DFT results

formula; symmetry; system; functional; remark; substitution energy [eV]
hexagonal delafossite YCuO2; -; silver at the copper position, substituted fraction x = 1/8; PET-OMat-S (machine-learned potential); -; 0.53
Mg2CdHgSe4; P3m1, trigonal; aluminum at the cadmium position, substituted fraction x = 1/4; PET-OMat-S (machine-learned potential); -; -0.15
LaCuO3; R-3c, rhombohedral; lead at the copper position, substituted fraction x = 1/8; r²SCAN+SOC; doubtful; 0.62
AgCd2AlS4; I-42m; Hg substituting for Al, 1 in 4; DFT (LDA); doubtful: it includes the strain energy of another functional's geometry; 3.29
Cu3Au-type PdCu3; -; gold at the palladium position, substituted fraction x = 1/8; DFT-HSE06; -; 0.19
orthorhombic SiSe2; Ibam, orthorhombic; manganese at the silicon position, substituted fraction x = 1/12; r²SCAN+D3(BJ); -; 0.54
InAl5As3Sb3; P3m1; S substituting for Sb (site 3 of 3), 1 in 9; DFT-PBEsol; -; -0.59
Ti6Pt7Al16; Fm-3m, cubic; gold at the platinum position (site 1 of 2), substituted fraction x = 1/7; DFT-HSE06; -; 2.28
LiNbO3-type ZnTiO3; R3c; Na substituting for Zn, 1 in 8; MACE-MPA-0 (machine-learned potential); -; 0.03
L21 MnRu2Ga; -; lead at the gallium position, substituted fraction x = 1/8; DFT-r2SCAN; not the ground state; 2.28
Sc3HfC2Sb2; P3m1; Ti substituting for Sc (site 2 of 3), 1 in 12; DFT-r2SCAN; -; 0.36
LiNbO3-type ZnGeO3; -; gallium at the zinc position, substituted fraction x = 1/8; DFT-PBEsol; -; 0.13
Hf3Rh2In3; P31m; Zn substituting for In, 1 in 18; r²SCAN+SOC; doubtful: it includes the strain energy of another functional's geometry; 0.31
HfZr6C2N5; Imm2, orthorhombic; oxygen at the nitrogen position (site 4 of 5), substituted fraction x = 1/10; DFT-PBEsol; -; -1.60
Cd2ZnO3; Imm2, orthorhombic; gallium at the cadmium position, substituted fraction x = 1/10; r²SCAN+SOC; -; -2.09
Cr3Ge; Pm-3n; Pb substituting for Cr, 1 in 24; N12; doubtful: it includes the strain energy of another functional's geometry; 5.09
La2Cu2Ga; P4/mbm, tetragonal; zinc at the gallium position, substituted fraction x = 1/6; DFT-r2SCAN; -; 0.62
VMoAs4; Cm; P substituting for As (next to 3 As, 2 Mo and 1 V), 1 in 24; DFT-HSE06; -; -0.31
YBiO3; C2/c; Zr substituting for Bi, 1 in 8; SevenNet-l3i5 (machine-learned potential); -; -4.62
Sc3In7; P-1, triclinic; zirconium at the scandium position (next to 10 In and 2 Sc), substituted fraction x = 1/9; PET-MAD-S 1.6 (machine-learned potential); -; 0.18
Sr3PtSn3; P-1, triclinic; lanthanum at the strontium position (15-fold site), substituted fraction x = 1/12; PET-OMat-S (machine-learned potential); -; -0.50
Hf3N4; C2/m, monoclinic; lutetium at the hafnium position (site 2 of 2), substituted fraction x = 1/12; DFT (LDA); doubtful: it includes the strain energy of another functional's geometry; 1.95
zircon-type LuVO4; I41/amd; Na substituting for Lu, 1 in 6; DFT-HSE06; doubtful: it includes the strain energy of another functional's geometry; 11.37
chalcopyrite ZnGeP2; -; tin at the germanium position, substituted fraction x = 1/16; vdW-DF-cx; doubtful: it includes the strain energy of another functional's geometry; 0.22